gas-phase reaction HfCl4 + cyclo[CH2SiH2CH2SiH2] → Hf(CH2SiH2CH2SiH2Cl)Cl3, second reactant: a molecular model of a carbosilane ring of two Si; surface modeled: a low-k organosilicate
functional: ωB97X-D3(BJ)
remark: the new group bends back onto the metal, which a surface may not allow; the bond is only partly broken in the product
Hirshfeld (stockholder) charge of hafnium in the product: 0.60 e
reaction-centre Si charge in the product by Hirshfeld partitioning: 0.36 e

gas-phase reaction HfCl4 + SiH3OSiOSiH3 → Hf(SiCl(OSiH3)2)Cl3, second reactant: a molecular model of a twofold Si, which is a silylene; surface modeled: silica
functional: ωB97X-D3(BJ)
Hirshfeld (stockholder) charge of hafnium in the product: 0.60 e
reaction-centre Si charge in the product by Hirshfeld partitioning: 0.33 e

gas-phase reaction HfCp2Cl2 + cyclo[NHSiH2NHSiH2] → Hf(NHSiH2NHSiH2Cl)Cp2Cl, second reactant: a molecular model of a silazane ring of two Si; surface modeled: silicon nitride
functional: ωB97X-D3(BJ)
Hirshfeld (stockholder) charge of hafnium in the product: 0.55 e
reaction-centre Si charge in the product by Hirshfeld partitioning: 0.38 e

gas-phase reaction Hf(CH3)2Cp2 + cyclo[NHSiH2NHSiH2] → Hf(NHSiH2NHSiH2(cyclo[CHCHCHCHCH]))(CH3)2Cp, second reactant: a molecular model of a silazane ring of two Si; surface modeled: silicon nitride
functional: ωB97X-D3(BJ)
remark: the new group bends back onto the metal, which a surface may not allow
Hirshfeld (stockholder) charge of hafnium in the product: 0.61 e
reaction-centre Si charge in the product by Hirshfeld partitioning: 0.38 e